monoclinic Sr2PtIn3 (Cm, monoclinic)
functional: DFT-PBEsol
electrical resistivity at 300 K: 33.6 μΩ-cm

monoclinic Ba3LaO4 (C2/m, monoclinic)
functional: DFT-r2SCAN
phonon-limited resistivity along the most conductive direction at room temperature: 30.73 μΩ-cm

monoclinic CuHg2InSe4 (Cm, monoclinic)
functional: DFT-HSE06
net magnetic moment μ: 0.00 μ_B/atom

Mg2PdAg (P4/mmm)
functional: G0W0@r²SCAN
inelastic lifetime τ of 2 eV electrons in the G0W0 approximation: 8.8 fs
electron IMFP at 2 eV (G0W0): 10.6 nm
electron IMFP at 5 eV (G0W0): 3.2 nm
inelastic lifetime τ of 2 eV holes in the G0W0 approximation: 10.9 fs
inelastic mean free path (IMFP) of 2 eV holes from G₀W₀: 5.6 nm

Sc2HfN2 (R-3m)
functional: DFT-PBEsol
B_0: 146 GPa

orthorhombic Sc2SiS (Cmcm, orthorhombic)
functional: Boltzmann equation in r²SCAN+rVV10
fractional contribution of intermode tunnelling to κ_ph at room temperature from the phonon Boltzmann equation in r2SCAN: 1.23 %
mean fractional phonon linewidth at room temperature from r²SCAN Boltzmann transport calculations: 0.58 %

orthorhombic Ag2SiTe2Se (Cmc21, orthorhombic)
functional: DFT-HSE06
theoretical minimum direct band gap: 1.45 eV

triclinic Na4WO5 (P-1, triclinic)
functional: r²SCAN+rVV10
enthalpy of formation: -2.23 eV per atom

tetragonal Ce3BiO4 (P4/mmm, tetragonal)
functional: DFT-r2SCAN
enthalpy of formation: -3.23 eV per atom

Mg2CdWO6 (R3), wavelength: 589
functional: HSE06 with independent particles, at 589 nm
HSE06 refractive index at 589 nm (for photon energies below the direct gap): 2.06
refractive-index anisotropy Δn at 589 nm from the HSE06 electronic structure (when below the direct energy gap): 0.050

cubic GdCu4In (F-43m, cubic)
functional: DFT-r2SCAN
density ρ: 9.35 g/cm3
energy relative to competing phases: -18 meV atom⁻¹
cohesive energy: 3.94 eV per atom
DOS at the Fermi level: 0.02 per eV per atom

orthorhombic Ho3Cu6Sn5 (Immm, orthorhombic)
functional: DFT-r2SCAN
remark: 4f levels left out
theoretical band-gap energy: 0.00 eV